Simulation summary

r2SCAN+rVV10 gives the TiN/AlN/TiN stack in short circuit ((0001)-oriented wurtzite film, Ti-terminated (111) electrodes) (8 cation planes thick, rock-salt TiN strained to fit the film, abrupt single-domain model, with 1/3 N added for each outermost cation at its top interface, polarized toward the top interface, at the interface that the polarization points away from) (remark: not checked against measurements) an areal number density of film N to electrode Ti contacts of 12.0 per nm², a length of the shortest contact between nitrogen in the film and titanium in the electrode of 2.03 Å, an average N(film)–Ti(electrode) contact distance of 2.03 Å, an areal number density of film Al to electrode Ti contacts of 36.0 per nm², a length of the shortest contact between aluminum in the film and titanium in the electrode of 3.17 Å and an average Al(film)–Ti(electrode) contact distance of 3.17 Å.